First-principles data

| Formula | Space group | System | Theory | E$_{vac}$ − E$_F$ [eV] | observed |
|---|---|---|---|---|---|
| Zr3Ru4In | R-3m | (11-23) surface | r²SCAN | 3.9 | - |
| Sc$_6$AsSe$_5$ (10-1) surface | #12 | - | GGA-PBEsol | 3.3 | - |
| Ta$_4$GaSi (211) surface | #124 | - | r²SCAN | 4.5 | - |
| Pr$_2$Al$_2$Ge (121) surface | #71 | - | r²SCAN | 3.3 | - |
| HfTaSi (131) surface | #69 | - | r²SCAN | 4.2 | - |
| Nb$_6$Cu$_7$ (01-12) surface | #166 | - | r²SCAN | 4.2 | - |
| La$_2$ScSi$_2$ (100) surface | #127 | - | r²SCAN+rVV10 | 3.3 | - |
| Ce$_3$Rh$_4$ (10-11) surface | #148 | - | r²SCAN | 3.1 | - |
| rock-salt ScP (100) surface | - | - | r²SCAN+rVV10 | 4.5 | - |
| C49-TiSi$_2$ (111) surface | - | - | r²SCAN+rVV10 | 4.4 | TiSi2 (Fddd): work function 4.1 eV |
| Ca$_2$Rh$_3$Zn (01-12) surface | #166 | - | r²SCAN | 3.4 | - |
| NaCaRh4Ge4 | P4/mmm | (001) surface | r²SCAN | 2.6 | - |
| W$_3$Re (110) surface | #223 | - | r²SCAN | 4.7 | - |
| Sc$_2$SiP (101) surface | #63 | - | r²SCAN+rVV10 | 4.1 | - |
| Ni2Ir | Immm | (011) surface | r²SCAN | 4.9 | - |
| PdAu (100) surface | #51 | - | r²SCAN | 5.3 | - |